First-principles data

## Ga$_3$NbMn$_4$ (I4/mmm)
DFT-r2SCAN results
mean density of states in a window of roughly ±0.2 eV centred on E$_F$: 0.390 states/eV per atom
degree of spin polarisation around E$_F$: -5.45 %
maximum local spin moment: 3.429 Bohr magnetons

## Ga$_4$CoSc$_5$ (P4/mmm), biaxial ε$_∥$ = -3%, (001) plane
DFT (LDA) results
mean density of states in a window of roughly ±0.2 eV centred on E$_F$: 0.527 states/eV per atom
degree of spin polarisation around E$_F$: 2.07 %
maximum local spin moment: 0.471 Bohr magnetons

## Ni2Ag2In5Bi (P3m1)
optB88-vdW results
mean density of states in a window of roughly ±0.2 eV centred on E$_F$: 0.483 states/eV per atom

## In$_2$Ni$_2$Rh$_4$BC (I4/mmm)
PBEsol+SOC results
mean density of states in a window of roughly ±0.2 eV centred on E$_F$: 0.472 states/eV per atom

## V (vanadium) (Im-3m), biaxial ε$_∥$ = +2%, (111) plane
TM results
mean density of states in a window of roughly ±0.2 eV centred on E$_F$: 1.706 states/eV per atom
average Fermi velocity: 3.982 10⁵ m/s
strain-induced change in total energy: 0.835 meV/atom
average in-plane stress (tensile positive): 0.738 GPa

## Hf3Ru3GeSi2 (P-62m)
DFT-PBEsol results
mean density of states in a window of roughly ±0.2 eV centred on E$_F$: 0.433 states/eV per atom
shear modulus (VRH average): 108.1 GPa
E$_{VRH}$: 277.3 GPa
single-crystal elastic constant C11: 356.7 GPa
single-crystal elastic constant C12: 130.5 GPa
single-crystal elastic constant C13: 160.5 GPa

## Ga$_4$Cu$_3$PdBa$_2$ (P-4m2)
HSE12s results
mean density of states in a window of roughly ±0.2 eV centred on E$_F$: 0.428 states/eV per atom

## CuInSe$_2$ (copper indium diselenide) (R-3m)
PBEsol+D3(BJ) results
mean density of states in a window of roughly ±0.2 eV centred on E$_F$: 0.502 states/eV per atom
average Fermi velocity: 4.941 10⁵ m/s

## monoclinic Ru2Pt2GeSi3 (Pm), lattice parameters set to Pt2Ni2GeSi3 values
LAK results
mean density of states in a window of roughly ±0.2 eV centred on E$_F$: 0.533 states/eV per atom

## In$_2$Au$_3$PdCa$_2$ (P3m1), pressure: 1 GPa
DFT-PBEsol results
mean density of states in a window of roughly ±0.2 eV centred on E$_F$: 0.471 states/eV per atom

## tetragonal molybdenum dioxide, biaxial ε$_∥$ = +0.75%, (110) plane
TM results
mean density of states in a window of roughly ±0.2 eV centred on E$_F$: 0.227 states/eV per atom
degree of spin polarisation around E$_F$: 92.79 %
maximum local spin moment: 1.823 Bohr magnetons

## ordered Sn$_2$Ge$_{0.5}$Si$_{0.5}$C (Pm), pressure: 4 GPa
DFT-HSE06 results
mean density of states in a window of roughly ±0.2 eV centred on E$_F$: 0.135 states/eV per atom

## MnPt2Al (Cmmm)
DFT-HSE06 results
remark: not the ground state
mean density of states in a window of roughly ±0.2 eV centred on E$_F$: 0.186 states/eV per atom
degree of spin polarisation around E$_F$: 10.82 %
maximum local spin moment: 4.302 Bohr magnetons

## Pd$_2$LaBaP$_2$ (P-3m1), (0001) plane strained biaxially by -3.6%, remaining dimensions unchanged
DFT-PBEsol results
mean density of states in a window of roughly ±0.2 eV centred on E$_F$: 0.275 states/eV per atom
strain-induced change in total energy: 50.86 meV/atom
average in-plane stress (tensile positive): -11.14 GPa

## HgGeH$_6$ (Fm-3m)
DFT-PBEsol results
mean density of states in a window of roughly ±0.2 eV centred on E$_F$: 0.125 states/eV per atom

## Cu3Au-type Cu$_3$Pd
LDA (VWN) results
mean density of states in a window of roughly ±0.2 eV centred on E$_F$: 0.393 states/eV per atom
average Fermi velocity: 6.785 10⁵ m/s